Simulation summary

When orthorhombic YAuOSe (#67) is calculated with evGW0@PBEsol, the computed Eg^dir is 0.858 eV.

When monoclinic B2S2O9 (#5) (ε_biax = +0.5% in the (001) plane) is calculated with HSE06+D3, the computed Eg^dir is 9.496 eV, the hole conductivity effective mass (directional harmonic mean) is 2.643 m₀, the energy relative to the unstrained structure is 0.161 meV per atom and the mean in-plane normal stress in the tension-positive convention is 0.865 GPa.